DFT results

With LDA, we obtain for Ge<sub>4</sub>S<sub>2</sub>SeTe (Cm) a min. optical phonon freq. at Γ (imag. as negative) of 45.87 cm⁻¹.
Calculations on VRuAgZn (F-43m) with HSE06 yield a min. optical phonon freq. at Γ (imag. as negative) of 136.2 cm⁻¹.
With SOGGA, we obtain for Hg<sub>2</sub>Zn<sub>4</sub>SeTe<sub>5</sub> (P3m1) a min. optical phonon freq. at Γ (imag. as negative) of 18.20 cm⁻¹.
Experimentally, In2O3 (Ia-3) has an electronic permittivity of 4.5 and a refractive index of 1.958. Calculations on In<sub>2</sub>O<sub>3</sub> (C2/m) with r²SCAN yield a min. optical phonon freq. at Γ (imag. as negative) of 46.05 cm⁻¹, an ε<sub>∞</sub> (isotropic average) of 4.490 and a long-wavelength index of refraction (isotropic average) of 2.119.